Computed values

DEVSIM on a coarser mesh, from AMSET on r2SCAN's bands run on Se2Sn (No. 227), level: amset, length: 16, thickness: 5, oxide: 1, gates: 2, supply: 0.7, off: -8 (remark: with a gap too narrow to bar tunnelling) finished: on-current of the ring's n-type transistor = 679 μA/μm, on-current of the ring's p-type transistor = 328 μA/μm